Simulation summary

1. a-In–Ga–Zn–O with cation ratio In:Ga:Zn = 4:1:1, O atom (neighbours Zn at 2.02 Å (which has 4 O), In at 2.16 Å (5 O), In at 2.16 Å (6 O), In at 2.39 Å (7 O)), defect-free, quenched sample 6, 1 eV broadening, energy scale calibrated to ZnO's measured peak: LAK with a full core hole on r2SCAN geometries (remark: not checked against measurements; a learned potential made the glass) O K-edge σ_abs at peak 1 of 2 1.01 Mb, O K-edge XANES peak height (absolute cross section, 2nd of 2 peaks) 0.92 Mb
2. a-Ga2O3, Ga atom (bonded to 5 O; 3.64 Å from the defect) at interstitial H (charge -1; as a hydroxyl; nearest metals Ga at 2.4 Å, Ga at 2.6 Å, Ga at 3.0 Å, Ga at 3.4 Å and Ga at 3.4 Å): HSE06 on r2SCAN geometries (remark: such values missed their lab check; a learned potential made the glass; metals trap two of the electrons; includes a lasting rearrangement of the glass) ⁷¹Ga quadrupolar coupling constant C_Q -9.9 MHz
3. H-terminated 4H-SiC(000-1) (one H per surface C atom), etch step (*Si)CH3 + H(g) → *Si• + CH4(g) (H• breaking the last C-Si back bond, from the C side; once the site has reacted with 2 H2), 0.98 nm² cell: r2SCAN+rVV10 (remark: on the hexagonally stacked one of this polytype's two terraces) ΔZPE‡ (relative to the adsorbed state) 0.03 eV, transition-state ZPVE relative to that of the separated reactants 0.05 eV, zero-point energy correction to the adsorption energy prior to reaction 0.02 eV
4. supported Zn_4 cluster on bare TaC(100), lowest form found, unreacted with the surface: RPBE (remark: the same calculation in r2SCAN+rVV10 missed its lab check) energy per atom to break the cluster up completely into isolated adatoms on the surface 0.31 eV, energy required to detach a single atom from the cluster onto the bare surface as an isolated adatom 0.58 eV, ΔE per atom relative to bulk metal 0.34 eV, per-atom atomization energy of the supported cluster, to free atoms and the bare surface 0.40 eV, E_2 + E_2 − E_N (adsorbed clusters, N the total number of atoms) 0.52 eV
5. ScF3(100) slab at its fivefold-coordinated site, reaction Sc* + 3 F* + 3 NH3(g) → Sc vacancy + Sc(NH2)3(g) + 3 HF(g) at a top Sc atom (originally bonded to 5 F), 1.62 nm² cell: RPBE//r2SCAN+rVV10 (remark: r2SCAN+rVV10 missed its lab check on which materials etch; includes a rearrangement of the surface; the vacancy's form may be peculiar to r2SCAN+rVV10) overall reaction energy per atom removed 8.74 eV
6. gaseous InCl3(thf), name: trichloro(tetrahydrofuran)indium: binary-encounter-Bethe (BEB) theory on Hartree-Fock orbitals with an ωB97M-V threshold (remark: this method missed its lab check) maximum total EI cross section 23.3 Å²
7. amorphous In-Ga-Zn oxide (In:Ga:Zn = 3:1:1), O atom (bonded to 3 In and 1 Zn; 3.71 Å from the defect) at interstitial H (charge +1; as a hydroxyl; nearest metals Ga at 2.4 Å, In at 2.6 Å, In at 2.7 Å, Zn at 2.8 Å and In at 3.0 Å): r2SCAN (remark: such values missed their lab check; a learned potential made the glass) electric quadrupole coupling constant C_Q of the O-17 nucleus 2.72 MHz, asymmetry η_Q of the quadrupole coupling tensor 0.56
8. atomic H adsorbed on Si-terminated CoSi2(111) precovered with 3.4 (EtCp) per nm², 1.49 nm² cell: rev-vdW-DF2 (remark: this method missed its lab check on clean surfaces; the layer has a lower arrangement that the search missed; the clean surface's cell may differ in width) change in adsorption energy relative to the clean surface (positive = weaker binding) -0.15 eV